NO adsorbed on bare β-Ga2O3(010), coverage 0.73 per nm², intact | r2SCAN+rVV10 (remark: the surface is metastable, as it has a lower form; a bond of the surface opens) | Bader charge on the adsorbate (net, positive for electron loss) -0.66 e | vacuum level shift upon adsorption 0.08 eV | absolute value of the Hirshfeld magnetic moment on the adsorbate 0.63 μ_B
amorphous InGaZnO₄ quenched at 3 K/ps, O atom (bonded to 1 In, 1 Ga and 2 Zn; 2.55 Å from the defect) at interstitial H (charge -1; as H on metal; nearest metals Zn at 1.8 Å, Zn at 2.0 Å, Ga at 2.0 Å, Ga at 2.8 Å and Zn at 3.1 Å) | r2SCAN meta-GGA (remark: such values missed their lab check; a learned potential made the glass; usually not the lowest form at this charge) | ¹⁷O quadrupolar coupling constant C_Q 1.97 MHz | electric-field-gradient (EFG) asymmetry η 0.06
the aqueous cleavage of the Ti-N bond of Ti(NH2)3-NHTi(NH2)3 (a cluster model of a nitrogen-rich nitride of Ti) by acid hydrolysis with H3O⁺, 3 further explicit waters, etchant at 1 mol/L, hydrolysis | LC-ωPBE-D3(BJ)/SMD//B3LYP-D4 (remark: this method missed its lab check; the metal has fewer neighbors than in many solids, so may react far more easily than its film; the metal may hold too few waters; ωB97M-V's barriers on metals are below measured ones; forms with a further bridge, which can be much lower, were left out) | Gibbs free energy barrier at 25 °C (largest rise from the reactants or any preceding minimum) 50.3 kJ mol⁻¹ | log10(k_Eyring/s⁻¹) per bond at 25 °C with 1 mol/L etchant 4.0
GaAs (F-43m), Ga on As's site at the perfect screw dislocation, Burgers vector 1/2⟨110⟩, line along ⟨110⟩, core structure: glide set, reconstructed with a double period, one defect per 16.0 Å of line | HSE06 on r2SCAN geometries (remark: the same calculation in r2SCAN missed its lab check in Si) | defect–dislocation interaction energy at EF = Eg/2 above the VBM, attraction counted as positive, charge 0 at the core and -1 in bulk 1.51 eV | Eb to the dislocation (q = 0, Eb > 0 attractive) 1.86 eV | Eb to the dislocation (q = -1, Eb > 0 attractive) 1.43 eV | Eb to the dislocation (q = -2, Eb > 0 attractive) 1.20 eV
CH3NHCH2CH2N(CH3)CH3 adsorbed on Si-terminated CoSi2(111) | rev-vdW-DF2 | shortest interfacial N–Si bond, adsorbate N to surface Si 2.06 Å | longest C–N bond in the adsorbed species 1.50 Å | C-C bond length of the adsorbed species 1.53 Å
α-cristobalite SiO2(101) with 4.9 Si-H per nm², etch step (*O)3SiH + HCl(g) → (*O)2SiHCl + *OH (HCl breaking the Si-O back bond), 1.63 nm² cell | HSE06-D3(BJ)//r2SCAN+rVV10 with a ωB97M-V cluster correction (remark: r2SCAN+rVV10 missed its lab check on barriers) | activation barrier relative to the adsorbed reactants 1.38 eV | transition-state energy relative to the separated reactants 1.13 eV | reverse barrier height 0.42 eV | overall energy barrier (largest rise from any state to a later one) 1.38 eV
Si, Taᵢ center, in its lowest form at each charge | DD-r2SCAN | relaxation volume of the defect with charge 0 6.5 Å3 | slope of the defect formation energy versus biaxial strain in the (001) plane (tensile positive) for charge state 0 -51 meV/% | lowest slope of formation energy vs. tensile strain among defect orientations, uniaxial stress along [110], charge 0 -29 meV/% | strain sensitivity of the defect formation energy under [110] uniaxial tensile stress, signed maximum over orientations (q = 0) -19 meV/%
clean W(110), reaction [C3H9O3Si]* + HfCp(NMe2)3 → NMe2* + [C3H9O3Si]Hf(C5H5)(NMe2)2* (HfCp(NMe2)3 = (cyclopentadienyl)tris(dimethylamido)hafnium) at a full inhibitor layer of trimethoxy(phenyl)silane (bound by SiPh(OMe)3 → SiC9H13O3* + ½ H2; 1.3 per nm²), 1.48 nm² cell | r2SCAN+rVV10 (remark: not checked against measurements) | transition-state energy relative to the separated reactants 1.23 eV | activation energy from the adsorbed state 2.41 eV
gaseous Mn(CO)4, name: tetracarbonylmanganese | B2GP-PLYP-D3(BJ)//ωB97X-D3(BJ) (remark: a ground state's spin is unsure; spin-contaminated) | change in electronic energy from doublet to quartet 0.47 eV
β-Si3N4 (P63/m), Al on Si's site next to C on N's site, charge 0, on the N site with 3 Si at 1.73 Å | r2SCAN meta-GGA | Bader partial charge q on one nitrogen atom lying 2.9 Å from the defect center -2.32 e | Bader partial charge q on one nitrogen atom lying 3.1 Å from the defect center -2.31 e | Bader partial charge q on one silicon atom lying 3.4 Å from the defect center 3.09 e | average partial charge from Bader analysis of 2 silicon atoms 3.5 Å away from the defect center 3.05 e | Bader partial charge q on one nitrogen atom lying 3.5 Å from the defect center -2.31 e | average partial charge from Bader analysis of 2 silicon atoms 3.6 Å away from the defect center 3.09 e
the gas-phase reaction SrH2 → SrH + H | PBE0-D3(BJ) (remark: not checked against measurements) | reaction enthalpy for bond cleavage at 298 K 223.9 kJ mol⁻¹ | ΔS(298 K, 1 bar) for the reaction 94 J/(mol K)
Al/Pd(111) (single adatom) | transition-state theory on RPBE with PBEsol's prefactor (remark: the same calculation in r2SCAN+rVV10 missed its lab check on barriers; the slab's magnetism may be an artefact; only a scale, as the barrier is under 3 kT) | per-path rate constant for hopping in the lowest-barrier direction at 400 °C 3e+11 s⁻¹